First-principles data

* Mo(110) (clean surface), reaction [C2H5S]* + Mo(CO)6 → [C2H5S]Mo(CO)5* + CO at a full inhibitor layer of ethanethiol (bound by EtSH → C2H5S* + ½ H2; 5.9 per nm²), less one molecule per cell,, 1.54 nm² cell, gas at 10 Pa: transition-state theory on rev-vdW-DF2//r²SCAN+rVV10 (remark: not checked against measurements; from a constrained structure, not a true saddle; with estimated vibrations) Arrhenius activation energy of the reaction from the adsorbed state (250 °C) 1.03 eV, log10 of the rate constant of the reaction from the adsorbed state in s⁻¹ (250 °C) 0.5, log10 of the reaction probability per collision (250 °C) -16.2